non-polar orthorhombic (Pbcn) Hf0.5Zr0.5O2 with Se on 6.25% of the anion sites, no applied stress, one SQS realization with cell contents Hf16Zr16O60Se4 by r2SCAN+rVV10 → effective coordination number of Se 3.8, mean bond length of Se 2.644 Å
antipolar orthorhombic (Pbca) Hf0.5Zr0.5O2 with Se on 3.12% of the anion sites, no applied stress, one SQS realization with cell contents Hf16Zr16O62Se2 by r2SCAN+rVV10 → effective coordination number of Se 3.9, mean bond length of Se 2.594 Å